DFT results

- bare (1̄11) surface of monoclinic ZrO₂, I atom (bonded to Hf) of intact adsorbed HfI4, at a coverage of 0.75/nm²: PBEsol ΔSCF on r2SCAN+rVV10 geometries (remark: not checked against measurements) ΔBE(I 3d5/2) vs. I bonded to Hf in HfI₄(g) -2.33 eV
- clean Ge(100)-p(2×2) with buckled dimers, I atom (in I2Si; bonded to Si, and to Ge of the surface; one of 2 alike) of reacted SiI4 (split into I2Si (on Ge) and 2 × I (on Ge)), at a coverage of 0.78/nm²: PBEsol ΔSCF on r2SCAN+rVV10 geometries (remark: not checked against measurements; other products may be lower) ΔBE(I 3d5/2) vs. I bonded to Si in SiI₄(g) -1.96 eV
- Si(100)-(2×1), with one Cl on each dimer atom, I atom (bonded to Si of the surface) of reacted TiI4 (split into ClI3Ti (with Cl from the slab, with no bond to the surface) and I (on Si)), coverage 0.85 per nm²: HSE06 ΔSCF on r2SCAN+rVV10 geometries (remark: not checked against measurements; other products may be lower) core-level I 3d5/2 binding-energy shift (relative to I bonded to Ti in gaseous titanium tetraiodide) -1.17 eV
- NH/TiN(111) (1 ML, bulk-continuation N sites), I atom (bonded to Hf; accepting an H bond from N; one of 4 alike) of intact adsorbed HfI4, at a coverage of 1.08/nm²: RPBE ΔSCF on r2SCAN+rVV10 geometries (remark: not checked against measurements; an idealized termination) I 3d5/2 binding energy shift relative to I bonded to Hf in gas-phase HfI₄ (work function of the adsorbate-free surface added) -5.19 eV
- bare (1̄11) surface of monoclinic HfO₂, I atom (bonded to Hf, and to 2 Hf of the surface) of intact adsorbed HfI4, at a coverage of 0.76/nm²: HSE06 ΔSCF on r2SCAN+rVV10 geometries (remark: not checked against measurements) ΔBE(I 3d5/2) vs. I bonded to Hf in HfI₄(g) -1.64 eV